KSnP [No. 186] was studied in DFT (PBEsol), where its calculated energy gap equals 0.89 eV.

Pb3GeO8 [No. 71] was studied in DFT (PBEsol), where its maximum zone-centre phonon frequency ω_max of the modelled cell equals 666.0 cm^-1 and its PbO2–GeO2 mixing energy (P42/mnm endmembers as reference) equals 59.90 meV/atom.

L10 NbIr was studied in MACE-MPA-0 (machine-learned potential), where its bulk modulus B equals 249 GPa. Measurements on it find a bulk modulus of 301 GPa (CuAu type).

ordered Mg0.5Zn0.5Se [No. 166] (-2.4% uniaxial strain along [0001]) was studied in DFT (PBEsol), where its cell volume per atom equals 19.1 Å³/atom.

InGaBAs3 [No. 44] was studied in PET-OMat-S (machine-learned potential), where its Debye temperature (elastic) equals 318.9 K.

stishovite (SiO2) [No. 136] (+2% uniaxial strain along [110]) was studied in non-SCC DFTB (tight binding), where its strain energy equals 5.565 meV/atom and its tension-positive uniaxial stress equals 11.61 GPa.

CaSn2Sb2 [No. 164] was studied in DFT (PBEsol), where its DOS within ~0.2 eV of EF equals 0.569 states/eV per atom, its elastic constant C11 equals 59.82 GPa, its elastic constant C12 equals 63.51 GPa, its elastic constant C13 equals 14.88 GPa, its elastic constant C33 equals 68.49 GPa and its elastic constant C44 equals 12.42 GPa.

Within SevenNet-0 (machine-learned potential), B2 CuZn (+1% biaxial strain in the (111) plane) is found to have a strain energy of 1.265 meV/atom and an avg. in-plane stress (+ = tension) of 1.552 GPa.